PW6B95-D3(BJ)//ωB97X-D3(BJ) run on addition reaction OsO₄ + HCHO → OsO₂(HCOO)(OH) in the gas phase (remark: not checked against measurements) finished: enthalpy of activation at 298 K (singlet pathway, from separated reactants) = 90.5 kJ mol⁻¹
rev-vdW-DF2//PBE0-D3(BJ) run on gas-phase reaction Al(CH3CH(CH2)CH3)2(MeCp) → AlH(CH3CH(CH2)CH3)(MeCp) + CH3C(CH2)CH3 (remark: the same calculation in ωB97M-V missed its lab check on main-group barriers) finished: transition-state enthalpy relative to reactants at 298 K, one step = 109.4 kJ mol⁻¹
r2SCAN-D4//PBE0-D3(BJ) run on gas-phase reaction La(NMe2)3 → LaH(NMe2)2 + MeN=CH2 (remark: not checked against measurements; the saddle lies below the separated products) finished: H_TS − H_reactants at 298 K, single step = 111.9 kJ mol⁻¹
PBE0-D3(BJ)//ωB97X-D3(BJ) run on gas-phase silylation Ni(CH2CHCH2)Cp + SiH2Cl2 → Ni(SiHCl2)Cp + CH3CHCH2 (remark: not checked against measurements; part of the path wasn't followed, so the barrier may be higher) finished: enthalpy of activation at 298 K (singlet pathway, from separated reactants) = 44.4 kJ mol⁻¹
ωB97M(2)//PBE0-D3(BJ) run on gas-phase reaction Al(EtCp) → AlH + cyclo[C(CHCH3)CHCHCHCH] (remark: the same calculation in ωB97M-V missed its lab check on main-group barriers; the saddle lies below the separated products) finished: transition-state enthalpy relative to reactants at 298 K, one step = 231.0 kJ mol⁻¹
r2SCAN-D4//ωB97X-D3(BJ) run on the gas-phase ligand exchange HfI4 + Si2H6 → HfHI3 + SiH3SiH2I (remark: not checked against measurements; the saddle lies below the separated products) finished: enthalpy of activation at 298 K (singlet pathway, from separated reactants) = 95.5 kJ mol⁻¹
ωB97M(2)//ωB97M-V run on gas-phase reaction InCl3 + HF → InFCl2 + HCl (remark: not checked against measurements; the saddle lies below the separated products; the barrier from the reactants' complex may be much higher) finished: Δ‡H (one step, 298 K, from separated reactants) = 6.3 kJ mol⁻¹
r2SCAN-D4//ωB97X-D3(BJ) run on gas-phase reaction between GaF₃ and CH₃ yielding GaF₂ and CH₃F by abstraction (remark: the same calculation in ωB97M-V missed its lab check on activation energies) finished: 298 K activation enthalpy for the doublet channel measured from the separated-reactant asymptote = 81.6 kJ mol⁻¹
PBE0-D3(BJ) run on gas-phase reaction GaMe2(tBu) → GaHMe2 + Me2C=CH2 (remark: the same calculation in ωB97M-V missed its lab check) finished: H_TS − H_reactants at 298 K, single step = 141.9 kJ mol⁻¹, one-step activation entropy at 298 K and 1 bar = -32 J/(mol K)
PBE0-D3(BJ) run on gas-phase reaction HfI4 + HF → HfFI3 + HI (remark: not checked against measurements; the barrier from the reactants' complex may be much higher) finished: Δ‡H (one step, 298 K, from separated reactants) = 5.4 kJ mol⁻¹, ΔS^‡ of the elementary step at 298 K and 1 bar, vs. separated reactants = -125 J/(mol K)
r2SCAN-D4//ωB97X-D3(BJ) run on gas-phase silylation Si(CH3)3(N(CH3)2) + Si2H6 → CH3Si(CH3)2SiH3 + SiH3N(CH3)2 (remark: not checked against measurements) finished: enthalpy of activation at 298 K (singlet pathway, from separated reactants) = 174.3 kJ mol⁻¹
PBE0-D3(BJ) run on gas-phase reaction Sn(OEt)4 → SnH(OEt)3 + MeCHO (remark: not checked against measurements) finished: H_TS − H_reactants at 298 K, single step = 183.4 kJ mol⁻¹, one-step activation entropy at 298 K and 1 bar = -8 J/(mol K)
CCSD(T)//PBE0-D3(BJ) run on gas-phase reaction GaH2(SMe) → GaH + MeSH (remark: not checked against measurements) finished: H_TS − H_reactants at 298 K, single step = 220.0 kJ mol⁻¹
PW6B95-D3(BJ)//ωB97X-D3(BJ) run on gas-phase ligand exchange Ir(acac)(cod) + SiH2Cl2 → Ir(cod)Cl + SiH2ClOC(CH3)(CHC(CH3)(O)), acac: acetylacetonate, cod: 1,5-cyclooctadiene (remark: not checked against measurements; the saddle lies below the separated products) finished: enthalpy of activation at 298 K (singlet pathway, from separated reactants) = 58.9 kJ mol⁻¹
ωB97M-V//PBE0-D3(BJ) run on gas-phase reaction HfCp2Cl2 + HF → HfCpFCl2 + CpH (remark: not checked against measurements; the barrier from the reactants' complex may be much higher) finished: Δ‡H (one step, 298 K, from separated reactants) = 86.4 kJ mol⁻¹, ΔG^‡ at 298 K, 1 bar for one step, referenced to isolated reactants = 130 kJ mol⁻¹, ΔG^‡ at 500 K, 1 bar for one step, referenced to isolated reactants = 161 kJ mol⁻¹, ΔG^‡ at 700 K, 1 bar for one step, referenced to isolated reactants = 192 kJ mol⁻¹
rev-vdW-DF2//PBE0-D3(BJ) run on gas-phase reaction cyclo[CH2CH2CH2CH2CH2CH2CH2CH2] → cyclo[CH2CH2CH2CH2CH2CH2CHCH] + H2 (remark: the same calculation in ωB97M-V missed its lab check on main-group barriers) finished: transition-state enthalpy relative to reactants at 298 K, one step = 434.2 kJ mol⁻¹
PBE0-D3(BJ)//ωB97X-D3(BJ) run on gas-phase reaction between AlH(CH₃)₂ and NH₂ yielding Al(CH₃)₂ and NH₃ by abstraction (remark: the same calculation in ωB97M-V missed its lab check on activation energies; the saddle lies below the separated products) finished: 298 K activation enthalpy for the doublet channel measured from the separated-reactant asymptote = -113.8 kJ mol⁻¹
r2SCAN-D4//ωB97X-D3(BJ) run on gas-phase ligand exchange Si(CH3)3(N(CH3)2) + SiH3N(CH3)2 → Si(CH3)2(N(CH3)2)2 + SiH3CH3 (remark: not checked against measurements) finished: enthalpy of activation at 298 K (singlet pathway, from separated reactants) = 205.2 kJ mol⁻¹
PBE0-D3(BJ)//ωB97X-D3(BJ) (ωB97X-V for some structures) run on gas-phase reaction MoCl5 + SiH3NHSiH3 → Mo(N(SiH3)2)Cl4 + HCl, second reactant: a molecular model of an imide bridge; surface modeled: silicon nitride (remark: not checked against measurements) finished: 298 K activation enthalpy for the doublet channel measured from the separated-reactant asymptote = 19.2 kJ mol⁻¹
CCSD(T)//PBE0-D3(BJ) run on gas-phase reaction GeMe3(StBu) → GeMe3(SH) + Me2C=CH2 (remark: not checked against measurements) finished: H_TS − H_reactants at 298 K, single step = 245.8 kJ mol⁻¹
ωB97M(2)//PBE0-D3(BJ) run on gas-phase reaction BCl2(OiPr) → BHCl2 + Me2CO (remark: not checked against measurements) finished: H_TS − H_reactants at 298 K, single step = 211.2 kJ mol⁻¹
ωB97M-V//ωB97X-D3(BJ) run on gas-phase oxidative addition WCp2 + H2 → WH2Cp2 (remark: this method missed its lab check on activation energies; spin-contaminated; strong spin-orbit coupling is left out) finished: enthalpy of activation at 298 K (singlet pathway, from separated reactants) = 41.2 kJ mol⁻¹
CCSD(T)//PBE0-D3(BJ) run on gas-phase reaction SiH3(NHEt) → SiH3(NH2) + C2H4 (remark: not checked against measurements) finished: H_TS − H_reactants at 298 K, single step = 297.0 kJ mol⁻¹
ωB97M(2)//ωB97M-V run on gas-phase reaction PH2Cl → PH + HCl (remark: not checked against measurements; the products need a change of spin) finished: H_TS − H_reactants at 298 K, single step = 288.4 kJ mol⁻¹
PBE0-D3(BJ) run on the gas-phase reaction PH2(NiPr2) → PH2(NHiPr) + propene (remark: not checked against measurements) finished: H_TS − H_reactants at 298 K, single step = 274.2 kJ mol⁻¹, one-step activation entropy at 298 K and 1 bar = 1 J/(mol K)
PBE0-D3(BJ)//ωB97X-D3(BJ) run on the gas-phase reaction Hf(CH3)2Cp2 + SiF(OSiH3)3 → Hf(CH3)Cp2F + Si(CH3)(OSiH3)3, second reactant: a molecular model of a fluoride; surface modeled: silica (remark: not checked against measurements) finished: enthalpy of activation at 298 K (singlet pathway, from separated reactants) = 79.8 kJ mol⁻¹
r2SCAN-D4//ωB97X-D3(BJ) run on bimolecular gas-phase exchange NbF₅ + SiCl₄ → NbClF₄ + SiCl₃F (remark: not checked against measurements) finished: enthalpy of activation at 298 K (singlet pathway, from separated reactants) = 58.6 kJ mol⁻¹
ωB97M-V//ωB97X-D3(BJ) run on gas-phase oxidative addition of SiH₂Cl₂ to Rh(acac) to give Rh(SiH₂Cl)(acac)Cl, acac: acetylacetonate (remark: this method missed its lab check on activation energies; a ground state's spin is unsure) finished: Δ‡H at 298 K (triplet PES, referenced to separated reactants) = -57.3 kJ mol⁻¹
PBE0-D3(BJ) run on gas-phase reaction SiH2Cl2 + NH3 → SiHCl2(NH2) + H2 (remark: not checked against measurements; the barrier from the reactants' complex may be much higher) finished: Δ‡H (one step, 298 K, from separated reactants) = 129.1 kJ mol⁻¹, ΔS^‡ of the elementary step at 298 K and 1 bar, vs. separated reactants = -143 J/(mol K)
PBE0-D3(BJ) run on the gas-phase reaction SiEtF3 → SiHF3 + C2H4 (remark: not checked against measurements) finished: H_TS − H_reactants at 298 K, single step = 349.3 kJ mol⁻¹, one-step activation entropy at 298 K and 1 bar = -12 J/(mol K)
PW6B95-D3(BJ)//ωB97X-D3(BJ) run on the gas-phase reaction Hf(N(CH3)2)3Cp + cyclo[NHSiH2NHSiH2] → Hf(cyclo[NSiH2NHSiH2])(N(CH3)2)2Cp + HN(CH3)2, second reactant: a molecular model of a silazane ring of two Si; surface modeled: silicon nitride (remark: not checked against measurements; a structure keeps a stray imaginary mode) finished: enthalpy of activation at 298 K (singlet pathway, from separated reactants) = 6.0 kJ mol⁻¹
r2SCAN-D4//ωB97X-D3(BJ) run on gas-phase reaction Hf(CH3O)3Cp + HOSiH2OSiH2OH → Hf(OSiH2OSiH2OH)(CH3O)3 + CpH, second reactant: a molecular model of a pair of neighbouring silanols; surface modeled: silica (remark: not checked against measurements; a proton relay through the neighboring OH wasn't searched, and can be far lower; another of the model's groups binds in the highest saddle, which may lie too low) finished: enthalpy of activation at 298 K (singlet pathway, from separated reactants) = -26.3 kJ mol⁻¹